{"compound": "MgRhGa", "space_group": "I4mm, tetragonal", "method": "r2SCAN", "CIE 1976 lightness": 72, "CIELAB red-green coordinate a*": 3, "b* value": -1, "CIELAB chroma C*": 3}
{"compound": "Hf3Zr3RhBi2", "space_group": "P-62m, hexagonal", "method": "r2SCAN", "CIE 1976 lightness": 78, "CIELAB red-green coordinate a*": -1, "b* value": 7, "CIELAB chroma C*": 7}
{"compound": "CdPdRh2O6", "space_group": "Cmmm, orthorhombic", "method": "r2SCAN", "CIE 1976 lightness": 63, "CIELAB red-green coordinate a*": -6, "b* value": -2, "CIELAB chroma C*": 6}
{"compound": "Ca2Ni4SnAs3", "space_group": "P-4m2, tetragonal", "method": "r2SCAN", "CIE 1976 lightness": 71, "CIELAB red-green coordinate a*": 3, "b* value": 15, "CIELAB chroma C*": 16}
{"compound": "Sr5In2", "space_group": "Ibam, orthorhombic", "method": "r2SCAN", "CIE 1976 lightness": 80, "CIELAB red-green coordinate a*": -1, "b* value": 2, "CIELAB chroma C*": 2}
{"compound": "TiPd4In3", "space_group": "P4/mmm", "method": "r2SCAN", "CIE 1976 lightness": 81, "CIELAB red-green coordinate a*": -2, "b* value": 4, "CIELAB chroma C*": 4}
{"compound": "Zr4AsTe5", "space_group": "C2/m, monoclinic", "method": "r2SCAN+rVV10", "CIE 1976 lightness": 70, "CIELAB red-green coordinate a*": 3, "b* value": 13, "CIELAB chroma C*": 13}
{"compound": "SrNb3Se6", "space_group": "P63/mcm, hexagonal", "method": "r2SCAN+rVV10", "CIE 1976 lightness": 68, "CIELAB red-green coordinate a*": -3, "b* value": 1, "CIELAB chroma C*": 3}
{"compound": "NbMnCoPt", "space_group": "Pmmm, orthorhombic", "method": "r2SCAN", "CIE 1976 lightness": 83, "CIELAB red-green coordinate a*": 0.00, "b* value": 1, "CIELAB chroma C*": 1}
{"compound": "Sc2HfNbN4", "space_group": "P2/m, monoclinic", "method": "r2SCAN", "CIE 1976 lightness": 84, "CIELAB red-green coordinate a*": -3, "b* value": 46, "CIELAB chroma C*": 47}
{"compound": "ZrTiGe", "space_group": "P-62m, hexagonal", "method": "r2SCAN", "CIE 1976 lightness": 75, "CIELAB red-green coordinate a*": 7, "b* value": 8, "CIELAB chroma C*": 11}
{"compound": "Sr3In2Ge", "space_group": "Cmcm", "method": "r2SCAN", "CIE 1976 lightness": 74, "CIELAB red-green coordinate a*": -1, "b* value": 0.00, "CIELAB chroma C*": 1}
{"compound": "ScAl2Ge", "space_group": "I4/mmm, tetragonal", "method": "r2SCAN", "CIE 1976 lightness": 83, "CIELAB red-green coordinate a*": -1, "b* value": -1, "CIELAB chroma C*": 1}
{"compound": "Ca2Pd2Pt6P", "space_group": "Amm2, orthorhombic", "method": "r2SCAN", "CIE 1976 lightness": 82, "CIELAB red-green coordinate a*": 0.00, "b* value": 5, "CIELAB chroma C*": 5}
{"compound": "Sc3NiGa3", "space_group": "C2/m, monoclinic", "method": "r2SCAN", "CIE 1976 lightness": 76, "CIELAB red-green coordinate a*": 0.00, "b* value": 5, "CIELAB chroma C*": 5}
{"compound": "SrYCu2", "space_group": "P4/mmm, tetragonal", "method": "r2SCAN", "CIE 1976 lightness": 69, "CIELAB red-green coordinate a*": 0.00, "b* value": 3, "CIELAB chroma C*": 3}